First-principles data

[r2SCAN+D3(BJ)] FPV [Cmmm] (remark: not the ground state): theoretical energy gap = 0.00 eV
[SCAN] Si2Sn [Cm]: theoretical energy gap = 0.00 eV
[PBE0@PBE] aluminum orthotantalate (AlTaO4) [I-4m2], (001) plane strained biaxially by -2%: theoretical energy gap = 4.81 eV
[PW91] BiLaOS2, two-dimensional crystal, biaxial strain ε_∥ = +3%: theoretical energy gap = 1.00 eV